DFT results

Q: What does HSE06 give for TiZr₂HfO₈ (Imm2) (remark: doubtful: it includes the strain energy of another functional's geometry)?
A: The formation energy referenced to the Immm phases of Hf₃TiO₈ and Zr₃TiO₈ is -0.390 meV/atom.